Calculated properties

Task: estimate the rev-vdW-DF2 result for *CCHCHCHO → *CCHCHCO + *H over Ru(10-11) (remark: this method missed its lab check).
Answer: activation energy (Ea) relative to the adsorbed reactant state 0.31 eV

Q: What does rev-vdW-DF2 give for SiH3Cl_ads → SiH3_ads + Cl_ads on silicon-terminated TiSi2(111) with the C54 structure (remark: this method missed its lab check; a pose with a barely broken bond is lower)?
A: The activation energy (Ea) relative to the adsorbed reactant state is 0.22 eV.

Q: What does optB88-vdW//rev-vdW-DF2 give for Rh(CH2CHCH2)(CH2CHCH)* dissociation into Rh(CH2CHCH2)* and CH2CHCH* on Rh(111) (remark: the same calculation in rev-vdW-DF2 missed its lab check; the saddle has no imaginary mode on a rigid slab)?
A: The activation energy (Ea) relative to the adsorbed reactant state is 0.43 eV.

Task: estimate the r2SCAN+rVV10//rev-vdW-DF2 result for loss of one Br atom from adsorbed SiBrCl3 to the surface, forming SiCl3* and Br*, on Si-terminated Mo3Si(110) (remark: the same calculation in rev-vdW-DF2 missed its lab check; an adsorbed state has a lower form, perhaps behind a barrier; DFT didn't follow the whole path).
Answer: activation energy (Ea) relative to the adsorbed reactant state 0.28 eV

Q: What does optB88-vdW//rev-vdW-DF2 give for dissociation of cyclo[CH(SiH2)CHCHCHCH]* into cyclo[CH(SiH)CHCHCHCH]* and H* on the Ru/Si-terminated (110) slab of CsCl-type RuSi (remark: the same calculation in rev-vdW-DF2 missed its lab check)?
A: The activation energy (Ea) relative to the adsorbed reactant state is 0.54 eV.

Task: estimate the optB88-vdW//rev-vdW-DF2 result for CH2NCH2(ads) → CH2NCH(ads) + H(ads) on tetragonal MoSi2(110) (Mo/Si termination) (remark: the same calculation in rev-vdW-DF2 missed its lab check).
Answer: activation energy (Ea) relative to the adsorbed reactant state 0.57 eV

Q: What does r2SCAN+rVV10//rev-vdW-DF2 give for the reaction cyclo[CH(SiCl2)CHCHCHCH]* → cyclo[CH(SiCl)CHCHCHCH]* + Cl* on Ni/Si-terminated NiSi(010) (axes b < a < c) (remark: the same calculation in rev-vdW-DF2 missed its lab check; the saddle has no imaginary mode on a rigid slab)?
A: The activation energy (Ea) relative to the adsorbed reactant state is 0.39 eV.

Task: estimate the optB88-vdW//rev-vdW-DF2 result for the reaction HfHNCl* → HfHN* + Cl* on Hf/N-terminated HfN(100) (remark: the same calculation in rev-vdW-DF2 missed its lab check; the program warned about an electronic state).
Answer: activation energy (Ea) relative to the adsorbed reactant state 0.80 eV

Task: estimate the optB88-vdW//rev-vdW-DF2 result for *CH3NCH2 → *CH3NCH + *H over Mo(111) (remark: the same calculation in rev-vdW-DF2 missed its lab check).
Answer: activation energy (Ea) relative to the adsorbed reactant state 0.55 eV and energy of the activated complex relative to the reactant in the gas phase -1.73 eV

Q: What does optB88-vdW//rev-vdW-DF2 give for the reaction HCN* → CH* + N* on Al-terminated Al3Ta(110) (remark: the same calculation in rev-vdW-DF2 missed its lab check)?
A: The activation energy (Ea) relative to the adsorbed reactant state is 0.56 eV and the energy of the activated complex relative to the reactant in the gas phase is -0.75 eV.

Task: estimate the rev-vdW-DF2 result for Al(CH3CH(CH2)CH3)Cl* → AlCl* + CH3CH(CH2)CH3* on the Al/Sc-terminated Al3Sc(111) surface (remark: this method missed its lab check).
Answer: activation energy (Ea) relative to the adsorbed reactant state 1.17 eV

Q: What does rev-vdW-DF2 give for AlHCl(a) → AlCl(a) + H(a) on NiAl(110)-Al/Ni (remark: this method missed its lab check)?
A: The activation energy (Ea) relative to the adsorbed reactant state is 0.06 eV.

Task: estimate the rev-vdW-DF2 result for *CH2NC(CH3)NC → *CHNC(CH3)NC + *H over Ir(111) (remark: this method missed its lab check).
Answer: activation energy (Ea) relative to the adsorbed reactant state 0.48 eV

Task: estimate the rev-vdW-DF2 result for the decomposition of adsorbed Mo(NH)(OH) to adsorbed Mo(NH) and OH over the Mo/N-terminated (001) surface of β-Mo2N (remark: this method missed its lab check; the program warned about an electronic state).
Answer: activation energy (Ea) relative to the adsorbed reactant state 1.51 eV

Task: estimate the optB88-vdW//rev-vdW-DF2 result for cyclo[C(CH2CH3)(SiI3)CHCHCHCH]* → cyclo[C(CH2CH3)(SiI2)CHCHCHCH]* + I* on the Si-terminated (111) surface of NiSi2 (remark: the same calculation in rev-vdW-DF2 missed its lab check; the barrier may be too low, as DFT didn't follow the whole path).
Answer: activation energy (Ea) relative to the adsorbed reactant state 0.76 eV and energy of the activated complex relative to the reactant in the gas phase -0.47 eV

Q: What does RPBE//rev-vdW-DF2 give for the surface reaction cyclo[CH2CH2CH2CH2CH2CH2CH2CH]* → cyclo[CH2CH2CH2CH2CH2CH2CHCH]* + H* on a θ-CuAl2(001) surface terminated by Al?
A: The activation energy (Ea) relative to the adsorbed reactant state is 1.19 eV.